Within r2SCAN+rVV10, Sr$_{4}$SbAsBr$_{2}$ (space group P2/m) is found to have a formation energy of -1.8 eV per atom.
Within DFT-r2SCAN, ZnGa$_{4}$Al (space group C2/c) is found to have a formation energy of 0.1 eV per atom.
Within DFT-r2SCAN, Ca3Mg4Ge4 (space group Immm) is found to have a formation energy of -0.6 eV per atom.
Within DFT-r2SCAN, CaIrGe (space group P2$_{1}$/c) is found to have a formation energy of -0.7 eV per atom.
Within DFT-r2SCAN, FeNi$_{4}$ (space group Immm) is found to have a formation energy of -0.1 eV per atom.
V$_{4}$SiC$_{2}$S (space group P-6m2) was studied in DFT-r2SCAN, where its formation energy equals -0.7 eV per atom.
Within DFT-r2SCAN, LaIn$_{2}$Ga$_{2}$ (space group I4/mmm) is found to have a formation energy of -0.5 eV per atom.
Yb$_{6}$TeO$_{12}$ (space group R-3) was studied in DFT-r2SCAN, where its formation energy equals -3.1 eV per atom.
CeHf$_{3}$N$_{4}$ (space group R-3m) was studied in DFT-r2SCAN, where its formation energy equals -1.9 eV per atom.
Within r2SCAN+rVV10, C7H2ClF3O2 (space group P21/c) is found to have a formation energy of -0.7 eV per atom.
Y$_{5}$Sc (space group Cmmm) was studied in DFT-r2SCAN, where its formation energy equals 0.1 eV per atom.
Rh5AuGa4 (space group P4/mmm) was studied in DFT-r2SCAN, where its formation energy equals -0.6 eV per atom.
Within DFT-r2SCAN, CaNi$_{5}$Ge$_{2}$ (space group Immm) is found to have a formation energy of -0.3 eV per atom.
Within r2SCAN+rVV10, IrBrCl$_{6}$ (space group C2/c) is found to have a formation energy of -0.4 eV per atom.
Within r2SCAN+rVV10, BaMg$_{2}$MnTe$_{4}$ (space group Cmcm) is found to have a formation energy of -1.1 eV per atom.
Ba$_{5}$Ca (space group P4/mmm) was studied in DFT-r2SCAN, where its formation energy equals 0.0 eV per atom.